Computed values

According to DFT (PBE), NbTaLi2O6 (R3) (+1.5% biaxial strain in the (0001) plane) has a strain normal to the (0001) plane of -0.363 %.

According to DFT (PBE), ordered Mg0.5Zn0.5O (R-3m) (-1% biaxial strain in the (0001) plane) has a strain normal to the (0001) plane of 0.578 %.

At the DFT (PBE) level, Li6PBi (P-6m2) (+1.5% biaxial strain in the (0001) plane) shows a strain normal to the (0001) plane of -0.084 %.

According to DFT (PBE), Ni4CaO8 (R-3m) (-2.4% biaxial strain in the (0001) plane) has a strain normal to the (0001) plane of 1.634 %.

According to PBE+D3(BJ), BiNbSe4 (P-6m2) (-2.4% biaxial strain in the (0001) plane) (remark: doubtful) has a strain normal to the (0001) plane of 1.781 %.

At the DFT (r2SCAN) level, ZnMg2O3 (P3m1) (-0.8% biaxial strain in the (0001) plane) shows a strain normal to the (0001) plane of 0.983 %.

At the r2SCAN+D3(BJ) level, ordered Ti0.5Zr0.5S2 (P-3m1) (+1.2% biaxial strain in the (0001) plane) shows a strain normal to the (0001) plane of -0.525 %.

At the DFT (PBE) level, AlGaIn2O6 (P-6m2) (+0.5% biaxial strain in the (0001) plane) shows a strain normal to the (0001) plane of -0.450 %.

According to DFT (PBEsol), GaInPAs (P3m1) (-0.8% biaxial strain in the (0001) plane) has a strain normal to the (0001) plane of 0.381 %.

According to DFT (PBE), Al4GaPAs4 (R3m) (-1% biaxial strain in the (0001) plane) has a strain normal to the (0001) plane of 0.486 %.

At the DFT (PBE) level, InGaSc2N4 (R3m) (-3% biaxial strain in the (0001) plane) shows a strain normal to the (0001) plane of 1.972 %.

At the rev-vdW-DF2 level, Ge3BiGaTe6 (R3m) (-1.2% biaxial strain in the (0001) plane) shows a strain normal to the (0001) plane of 1.449 %.

At the DFT (PBE) level, Ge4SnC3 (P3m1) (+0.5% biaxial strain in the (0001) plane) shows a strain normal to the (0001) plane of -0.178 %.

At the DFT-LDA level, Co2Ni2Cu (R3m) (-0.75% biaxial strain in the (0001) plane) (remark: doubtful) shows a strain normal to the (0001) plane of 0.444 %.

At the DFT (r2SCAN) level, AlGaNAs (P3m1) (-2% biaxial strain in the (0001) plane) shows a strain normal to the (0001) plane of 0.972 %.

According to DFT (PBE), TiSiC2 (P3m1) (+1.2% biaxial strain in the (0001) plane) has a strain normal to the (0001) plane of -0.666 %.